First-principles data

VCuKO4 [I-4] by DFT (r2SCAN) -> max. atomic moment 0.64 Bohr magnetons, saturation magnetic polarisation Js 0.00 T, energetic preference for ferromagnetism over the lowest-lying alternative ordering -11 meV per magnetic atom
HgBr2 [C2/m] by r2SCAN+D4 -> ρ 6.06 g/cm^3, decomposition energy ΔEd (compound minus competing phases) -133 meV/atom [expt.: HgBr2 (Cmc21): density 6.11 g/cm³ (298 K)]
Ag2NaCsF5 [P4/mmm] by DFT (r2SCAN) -> mean atomic volume 16 Å³/atom
Y2CBr [I41/amd] by DFT (r2SCAN) -> bulk modulus 83 GPa
BiMn2Ba2As3 [Imm2] by DFT (r2SCAN) -> ρ 6.21 g/cm^3, decomposition energy ΔEd (compound minus competing phases) 25 meV/atom, cohesive energy 3.61 eV atom⁻¹
MnSe [P-43n] by DFT (r2SCAN) -> ρ 5.00 g/cm^3, cohesive energy 3.61 eV atom⁻¹ [expt.: MnSe (Fm-3m): density 5.55 g/cm³ (288 K), cohesive energy 680 kJ/mol, or 3.52 eV per atom (heats of formation)]
Cs2C7N10 [P1] by r2SCAN+rVV10 -> ρ 2.93 g/cm^3, decomposition energy ΔEd (compound minus competing phases) 40 meV/atom, cohesive energy 5.59 eV atom⁻¹
BiRhGd [Pnma] by DFT (r2SCAN) -> max. atomic moment 7.08 Bohr magnetons, saturation magnetic polarisation Js 0.00 T, magnitude of the spin polarisation of the Fermi-level density of states 0.0 %, energetic preference for ferromagnetism over the lowest-lying alternative ordering -6 meV per magnetic atom
CdBaSb2 [Imm2] by r2SCAN+rVV10 -> ρ 6.40 g/cm^3, decomposition energy ΔEd (compound minus competing phases) -13 meV/atom, cohesive energy 3.07 eV atom⁻¹ [expt.: CdBaSb2 (SrZnBi2 type, I4/mmm): density 6.56 g/cm³ (single crystal, X-ray density, X-ray diffraction)]
Fe2MnCl7 [P-1] by r2SCAN+rVV10 -> magnetic moment 0.4 μ_B/atom
Ti3KCl6 [C2/m] by r2SCAN+rVV10 -> mean atomic volume 23 Å³/atom
CoZr3 [Cmcm], spin-unpolarized by DFT (r2SCAN) -> formation energy from the elements -0.1 eV atom⁻¹
CaGeB3 [C2/m] by DFT-PBE -> magnetic moment 0.0 μ_B/atom
BiMnO3 [Pnma], transition: Curie by r2SCAN+U fit to orders, Monte Carlo -> TC (energy-mapping method) 183 K [expt.: BiMnO3 (perovskite): Curie temperature 100 K (approximate)]
Mn3Mg2O8 [R-3m] by r2SCAN+U -> calculated bandgap energy 2.3 eV
AcICl3 [P-1] by hybrid DFT (HSE06) -> calculated bandgap energy 2.7 eV
NiAgF3 [Cmcm] by DFT (r2SCAN) -> max. atomic moment 1.70 Bohr magnetons, saturation magnetic polarisation Js 0.00 T, energetic preference for ferromagnetism over the lowest-lying alternative ordering -21 meV per magnetic atom
CsPF6 [R-3m] by r2SCAN+rVV10 -> magnetic moment 0.0 μ_B/atom
GeNF [Iba2] by the learned potential PET-MAD, at its own relaxed structure and not DFT's -> equilibrium volume predicted by a machine-learned interatomic potential 14.61 Å³/atom, ML-potential energy of formation for structures optimised with the same potential -1.151 eV atom⁻¹, MLIP energy above competing phases (MLIP-relaxed structures) 22 meV/atom
IrOF4 [I4/m] by r2SCAN+rVV10 -> ρ 6.38 g/cm^3, decomposition energy ΔEd (compound minus competing phases) 25 meV/atom, cohesive energy 3.76 eV atom⁻¹
Be2(HPO3)(H2PO2)2·H2O [P1] by DFT-PBE -> mean atomic volume 14 Å³/atom
WEuN2H [P4/mmm] by DFT (r2SCAN) -> max. atomic moment 6.54 Bohr magnetons, saturation magnetic polarisation Js 1.31 T, magnitude of the spin polarisation of the Fermi-level density of states 60 %, energetic preference for ferromagnetism over the lowest-lying alternative ordering 14 meV per magnetic atom
RbBiMgNiO6 [P312] by r2SCAN+rVV10 -> mean atomic volume 16 Å³/atom
NbTa2KO8 [Cmcm] by r2SCAN+rVV10 -> ρ 5.78 g/cm^3, cohesive energy 6.90 eV atom⁻¹